First-principles data

formula	space group	case	method	result
WFePt2	P4/mmm	Hf substituting for W, 1 in 8	DFT (PBEsol)	density of states within about 0.4 eV of the Fermi energy 0.689 states/eV per atom; DOS spin polarization near EF -26.70 %; total magnetization of the cell 26.48 μ_B; largest atomic spin magnetic moment 2.992 μ_B
Sc2GeTe	R-3m, #166	-	r2SCAN+rVV10	density of states within about 0.4 eV of the Fermi energy 0.171 states/eV per atom